Simulation summary

According to optB88-vdW, Ba2CaSr3F6 (space group C2/m, #12) (remark: doubtful: it includes the strain energy of another functional's geometry) has an energy of mixing from BaSrF2 and CaSrF2 in the R-3m structure of 3.079 meV/atom.